Computed values

HSE06 gives orthorhombic Ru3V (No. 63) a calculated E_gap of 0.0 eV.

r2SCAN gives the (1 1 0) surface of tetragonal Al2ZnSc3 (No. 123) (9.3 Å thick film) an average distance from each atom to its closest neighbor of 2.874 Å, a height difference between the highest and lowest nuclei in the film of 7.454 Å and a shortest nearest-neighbor distance of 2.823 Å.

r2SCAN predicts that Cd on the In site (Cd_In) in cubic SnInAg (No. 216) (1 of 8 replaced) (remark: doubtful) has an electronic DOS in a window of about ±0.4 eV centered on the Fermi energy of 0.369 states/eV per atom.

PBEsol predicts that orthorhombic Ga2AuPdSr (No. 67) has a cell parameter a of 6.178 Å, a unit-cell parameter b of 6.191 Å and a lattice constant c of 10.56 Å.